DFT results

[r2SCAN+rVV10] TaTeS (P2_1/m): reflectance (450 nm) = 30 %, reflectance (550 nm) = 33 %, reflectance (633 nm) = 37 %, reflectance (650 nm) = 38 %
[r2SCAN meta-GGA] Ag5Ga2Sn2 (P-1): energy of formation = 0.09 eV/atom